First-principles data

According to r2SCAN+rVV10, AlInSr₂Se₅ (Cmc2₁) has a modulus of the aluminum nuclear quadrupole coupling e²Qq/h of 3.77 MHz and a position of the highest-frequency peak in the aluminum NQR spectrum of 1.02 MHz.
At the r2SCAN level, Pd₄Mn (I4/m) shows a modulus of the palladium nuclear quadrupole coupling e²Qq/h of 29.6 MHz and a position of the highest-frequency peak in the palladium NQR spectrum of 8.87 MHz.
According to r2SCAN, PtAsS (P2₁3) has a modulus of the sulfur nuclear quadrupole coupling e²Qq/h of 7.80 MHz and a position of the highest-frequency peak in the sulfur NQR spectrum of 3.90 MHz.
According to r2SCAN, antiperovskite MgCo3C (Pm-3m) has a modulus of the cobalt nuclear quadrupole coupling e²Qq/h of 42.0 MHz, a position of the highest-frequency peak in the cobalt NQR spectrum of 8.44 MHz, a V_zz at the C nucleus of -0.40 ×10²¹ V/m² and an asymmetry parameter η of the C EFG tensor of 0.00.
According to r2SCAN+rVV10, C₁₄H₂₀MnN₂O₁₀ (P1̄) has a modulus of the manganese nuclear quadrupole coupling e²Qq/h of 10.9 MHz and a position of the highest-frequency peak in the manganese NQR spectrum of 2.96 MHz.
According to r2SCAN, Sn₄AlPd₂ (R3̄m) has a modulus of the aluminum nuclear quadrupole coupling e²Qq/h of 11.7 MHz and a position of the highest-frequency peak in the aluminum NQR spectrum of 3.50 MHz.
According to r2SCAN, Nb2MoB6 (P6/mmm) has a modulus of the molybdenum nuclear quadrupole coupling e²Qq/h of 0.958 MHz, a position of the highest-frequency peak in the molybdenum NQR spectrum of 0.287 MHz, a V_zz at the B nucleus of -0.27 ×10²¹ V/m², an asymmetry parameter η of the B EFG tensor of 0.62, a modulus of the boron nuclear quadrupole coupling e²Qq/h of 0.266 MHz and a position of the highest-frequency peak in the boron NQR spectrum of 0.141 MHz.
At the r2SCAN level, AgPdMg (P6₃/mmc) shows a modulus of the palladium nuclear quadrupole coupling e²Qq/h of 36.1 MHz, a position of the highest-frequency peak in the palladium NQR spectrum of 10.8 MHz, a V_zz at the Ag nucleus of -1.55 ×10²¹ V/m² and an asymmetry parameter η of the Ag EFG tensor of 0.00.
According to r2SCAN, NiCoTiGe (I4̄m2) has a modulus of the cobalt nuclear quadrupole coupling e²Qq/h of 18.1 MHz, a position of the highest-frequency peak in the cobalt NQR spectrum of 3.89 MHz, a V_zz at the Ni nucleus of -2.36 ×10²¹ V/m², an asymmetry parameter η of the Ni EFG tensor of 0.00, a modulus of the nickel nuclear quadrupole coupling e²Qq/h of 9.24 MHz and a position of the highest-frequency peak in the nickel NQR spectrum of 4.62 MHz.
According to r2SCAN, In₆NiMgSr₂ (P3̄m1) has a modulus of the magnesium nuclear quadrupole coupling e²Qq/h of 2.40 MHz, a position of the highest-frequency peak in the magnesium NQR spectrum of 0.719 MHz, a V_zz at the Ni nucleus of 0.13 ×10²¹ V/m², an asymmetry parameter η of the Ni EFG tensor of 0.00, a modulus of the nickel nuclear quadrupole coupling e²Qq/h of 0.499 MHz and a position of the highest-frequency peak in the nickel NQR spectrum of 0.250 MHz.
According to r2SCAN, Ta2Zn3Ge (P63/mmc) has a modulus of the zinc nuclear quadrupole coupling e²Qq/h of 8.55 MHz, a position of the highest-frequency peak in the zinc NQR spectrum of 2.39 MHz, a V_zz at the Ge nucleus of 8.55 ×10²¹ V/m², an asymmetry parameter η of the Ge EFG tensor of 0.00, a modulus of the germanium nuclear quadrupole coupling e²Qq/h of 40.5 MHz and a position of the highest-frequency peak in the germanium NQR spectrum of 6.75 MHz.
According to r2SCAN, CoTbH₆ (R3̄m) has a modulus of the hydrogen nuclear quadrupole coupling e²Qq/h of 0.076 MHz and a position of the highest-frequency peak in the hydrogen NQR spectrum of 0.065 MHz.
According to r2SCAN+rVV10, C₁₈H₂₄CuN₁₂O₁₀V₂ (P1̄) has a modulus of the vanadium nuclear quadrupole coupling e²Qq/h of 6.39 MHz and a position of the highest-frequency peak in the vanadium NQR spectrum of 1.24 MHz.
At the r2SCAN level, Bi₂ErO₄Br (P4/mmm) shows a modulus of the oxygen nuclear quadrupole coupling e²Qq/h of 3.87 MHz, a position of the highest-frequency peak in the oxygen NQR spectrum of 1.04 MHz, a V_zz at the Br nucleus of 4.82 ×10²¹ V/m², an asymmetry parameter η of the Br EFG tensor of 0.00, a modulus of the bromine nuclear quadrupole coupling e²Qq/h of 36.0 MHz and a position of the highest-frequency peak in the bromine NQR spectrum of 18.0 MHz.
At the r2SCAN+rVV10 level, RuAgCs₂Cl₆ (Fm3̄m) shows a modulus of the chlorine nuclear quadrupole coupling e²Qq/h of 36.3 MHz and a position of the highest-frequency peak in the chlorine NQR spectrum of 18.2 MHz.
At the r2SCAN+rVV10 level, Ce2PdCuSb4 (P-4m2) shows a modulus of the copper nuclear quadrupole coupling e²Qq/h of 4.34 MHz and a position of the highest-frequency peak in the copper NQR spectrum of 2.17 MHz.
At the r2SCAN level, KBiI₃O₁₀H (P1̄) shows a modulus of the bismuth nuclear quadrupole coupling e²Qq/h of 489 MHz, a position of the highest-frequency peak in the bismuth NQR spectrum of 81.5 MHz, a V_zz at the H nucleus of 4.32 ×10²¹ V/m², an asymmetry parameter η of the H EFG tensor of 0.04, a modulus of the hydrogen nuclear quadrupole coupling e²Qq/h of 0.299 MHz and a position of the highest-frequency peak in the hydrogen NQR spectrum of 0.227 MHz.
According to r2SCAN, VNdO₄ (I4₁/amd) has a modulus of the oxygen nuclear quadrupole coupling e²Qq/h of 1.22 MHz and a position of the highest-frequency peak in the oxygen NQR spectrum of 0.345 MHz.
At the r2SCAN level, RuCa₂LiO₆ (P2₁/c) shows a modulus of the calcium nuclear quadrupole coupling e²Qq/h of 1.74 MHz, a position of the highest-frequency peak in the calcium NQR spectrum of 0.368 MHz, a V_zz at the Ru nucleus of 3.55 ×10²¹ V/m², an asymmetry parameter η of the Ru EFG tensor of 0.41, a modulus of the ruthenium nuclear quadrupole coupling e²Qq/h of 39.4 MHz and a position of the highest-frequency peak in the ruthenium NQR spectrum of 11.5 MHz.
According to r2SCAN, In₂PtCoLa₆ (P1̄) has a modulus of the indium nuclear quadrupole coupling e²Qq/h of 68.1 MHz and a position of the highest-frequency peak in the indium NQR spectrum of 11.1 MHz.
At the r2SCAN level, TiMg₃SrN₄ (Cm) shows a modulus of the titanium nuclear quadrupole coupling e²Qq/h of 25.5 MHz and a position of the highest-frequency peak in the titanium NQR spectrum of 5.29 MHz.
At the r2SCAN level, InScCa₂O (P4/mmm) shows a modulus of the scandium nuclear quadrupole coupling e²Qq/h of 12.3 MHz, a position of the highest-frequency peak in the scandium NQR spectrum of 2.64 MHz, a V_zz at the In nucleus of -4.96 ×10²¹ V/m², an asymmetry parameter η of the In EFG tensor of 0.00, a modulus of the indium nuclear quadrupole coupling e²Qq/h of 92.7 MHz and a position of the highest-frequency peak in the indium NQR spectrum of 15.4 MHz.
At the r2SCAN level, Sr3Al2ZrO9 (P-3m1) shows a modulus of the zirconium nuclear quadrupole coupling e²Qq/h of 11.2 MHz and a position of the highest-frequency peak in the zirconium NQR spectrum of 3.37 MHz.
According to r2SCAN, TiTaNb3 (C2/m) has a modulus of the tantalum nuclear quadrupole coupling e²Qq/h of 81.2 MHz and a position of the highest-frequency peak in the tantalum NQR spectrum of 17.1 MHz.